DFT results

We ran PBEsol on Li4 S3 Te1 [P1, No. 1] and found that its cell volume per atom is 19.5 Å3/atom. We ran LDA on Pd1 Pt1 Sc1 Zn1 [F-43m, No. 216] and found that its DOS near EF (about ±0.2 eV) is 0.494 states/eV per atom and its average Fermi velocity is 6.062 10⁵ m/s.